DFT results

Within DFT-r2SCAN, Ca4Mn4P4CN3 (I4mm) is found to have a DOS within ~0.4 eV of EF of 0.340 states/eV per atom, a degree of spin polarisation around EF of -1.54 % and a maximum local spin moment of 1.824 Bohr magnetons.
Within SCAN+rVV10, B2Al5As4Bi3 (R3m) (at 2 GPa) is found to have a DOS within ~0.4 eV of EF of 0.127 states/eV per atom.
Within AM05, orthorhombic NiBi₂O₆ (Pnnm) is found to have a DOS within ~0.4 eV of EF of 0.298 states/eV per atom.
tetragonal U₂RuGa₈ (P4/mmm) (+1.6% uniaxial strain along [001]) was studied in mBEEF (remark: not the ground state), where its DOS within ~0.4 eV of EF equals 0.804 states/eV per atom and its degree of spin polarisation around EF equals 36.82 %.
tetragonal Cr₂NiZn (P4/mmm) was studied in PBEsol+SOC, where its DOS within ~0.4 eV of EF equals 0.770 states/eV per atom, its maximum local spin moment equals 1.862 Bohr magnetons and its magnitude of the largest atomic orbital magnetic moment equals 0.009 Bohr magnetons.
Within AM05, trigonal AuNi₈CuSn₂ (P3m1) is found to have a DOS within ~0.4 eV of EF of 1.129 states/eV per atom.
trigonal NbMoTe₄ (P-3m1) (+1% biaxial strain in the (0001) plane) was studied in r2SCAN+rVV10, where its DOS within ~0.4 eV of EF equals 0.429 states/eV per atom, its strain energy per atom equals 2.087 meV/atom and its average in-plane stress (tensile positive) equals 1.342 GPa.
θ-MnN (I4/mmm) was studied in DFT-r2SCAN, where its DOS within ~0.4 eV of EF equals 0.299 states/eV per atom and its maximum local spin moment equals 3.611 Bohr magnetons. Measurements on MnN (θ, tetragonally distorted rocksalt, I4/mmm) find an ordered moment of 3.3 μB (for Mn, 298 K, neutron powder diffraction).
Within DFT-PBEsol, Mg4Sc6HfZr (I4/mmm) (+1% biaxial strain in the (001) plane) is found to have a DOS within ~0.4 eV of EF of 1.123 states/eV per atom, a strain energy per atom of 0.844 meV/atom and an average in-plane stress (tensile positive) of 0.674 GPa.
tetragonal Ca₄Al₄P₄CN₃ (I4mm) (on the lattice of Ca4Fe4P4CN3) was studied in DFT-r2SCAN, where its DOS within ~0.4 eV of EF equals 0.269 states/eV per atom.
Within DFT-r2SCAN, hexagonal KBaMo₆Se₆ (P-6) is found to have a DOS within ~0.4 eV of EF of 0.270 states/eV per atom.
Within MS-B86bl, Hf2ZrCr3N6 (P-62m) (on the lattice of Hf2ZrMo3N6) (remark: doubtful: the average over energy may be far from the value at the Fermi level itself, and can even change the other way) is found to have a DOS within ~0.4 eV of EF of 0.698 states/eV per atom.
Within DFT-r2SCAN, monoclinic CMn₂ (C2/m) (spins 90° spiral) is found to have a DOS within ~0.4 eV of EF of 0.657 states/eV per atom and a maximum local spin moment of 2.435 Bohr magnetons.
tetragonal Sc₄Rh₈Zn₂CdGa (I4/mmm) was studied in OFR2, where its DOS within ~0.4 eV of EF equals 0.420 states/eV per atom.
monoclinic Ga₃PAs₂ (C2/m) (C2/m order with 56% unlike pairs) was studied in BEEF-vdW, where its DOS within ~0.4 eV of EF equals 0.500 states/eV per atom.
Within DFT (LDA), Au3GeS4 (Pmn21) is found to have a DOS within ~0.4 eV of EF of 0.478 states/eV per atom.
orthorhombic Rh₅NiAl₆ (Cmmm) was studied in DFT-PBEsol, where its DOS within ~0.4 eV of EF equals 0.401 states/eV per atom, its GH equals 79.81 GPa, its aggregate Young's modulus Y (VRH) equals 211.9 GPa, its Poisson's ratio (Hill) equals 0.327, its aggregate compressional wave velocity VP equals 6.290 km/s and its polycrystalline transverse sound velocity equals 3.187 km/s.
tetragonal FePt₆Cu (I4/mmm) was studied in DFT-PBEsol, where its DOS within ~0.4 eV of EF equals 0.996 states/eV per atom and its maximum local spin moment equals 3.099 Bohr magnetons.
Within DFT-PBEsol, hexagonal Hf₃TiP₄ (P-6m2) (P-6m2 order with 50% unlike pairs) is found to have a DOS within ~0.4 eV of EF of 0.301 states/eV per atom and a ΔE vs. P3m1 order of -0.130 meV/atom.
Ru2PdNiSiGe3 (Cm) was studied in HSE12s, where its DOS within ~0.4 eV of EF equals 0.223 states/eV per atom.
monoclinic Sc₆As₄TeS (C2/m) (+2% uniaxial strain along [001], other dimensions held) was studied in HSEsol, where its DOS within ~0.4 eV of EF equals 0.290 states/eV per atom.
tetragonal Ni₉GeSb₂ (P4/mmm) (-3% uniaxial strain along [001], other dimensions held) was studied in DFT-PBEsol, where its DOS within ~0.4 eV of EF equals 0.659 states/eV per atom, its strain energy per atom equals 10.17 meV/atom and its longitudinal stress in uniaxial tension (+) or compression (−) equals -9.378 GPa.
Within DFT-r2SCAN, Fe5Te8 (C2/m) (on the lattice of V5Te8) is found to have a DOS within ~0.4 eV of EF of 0.674 states/eV per atom, a degree of spin polarisation around EF of -10.36 % and a maximum local spin moment of 2.813 Bohr magnetons.
güggenite (MgCu₂O₃) was studied in DFT (LDA), where its DOS within ~0.4 eV of EF equals 0.361 states/eV per atom.
Within r2SCAN+SOC, orthorhombic TiNbRh₆In₄ (Cmmm) is found to have a DOS within ~0.4 eV of EF of 0.631 states/eV per atom.
Within r2SCAN+rVV10, trigonal Mo₃VSe₃Te₅ (P3m1) is found to have a DOS within ~0.4 eV of EF of 0.129 states/eV per atom, a degree of spin polarisation around EF of 21.52 % and a maximum local spin moment of 1.181 Bohr magnetons.
Within DFT-r2SCAN, orthorhombic Ga₄As₃Bi (Amm2) (Imm2 order) is found to have a DOS within ~0.4 eV of EF of 0.034 states/eV per atom and a ΔE vs. Amm2 order of 0.022 meV/atom.
orthorhombic Fe₅Sn₂Si (Cmmm) was studied in DFT-HSE06 (remark: not the ground state), where its DOS within ~0.4 eV of EF equals 0.367 states/eV per atom, its degree of spin polarisation around EF equals -32.14 % and its maximum local spin moment equals 3.055 Bohr magnetons.
Within HLE17, trigonal Cr₂MoVN₄ (P3m1) (P3m1 order with 4% unlike pairs) is found to have a DOS within ~0.4 eV of EF of 0.610 states/eV per atom.
Within DFT-PBEsol, monoclinic CoPd₂RuGe₈ (C2) is found to have a DOS within ~0.4 eV of EF of 0.350 states/eV per atom.
rhombohedral MnGeTe₃ (R-3) (spins alternating (0001) planes) was studied in r2SCAN+rVV10, where its DOS within ~0.4 eV of EF equals 0.491 states/eV per atom and its maximum local spin moment equals 3.852 Bohr magnetons.
Within DFT-PBEsol, SrRh6Sn3As (P-6m2) is found to have a DOS within ~0.4 eV of EF of 0.442 states/eV per atom.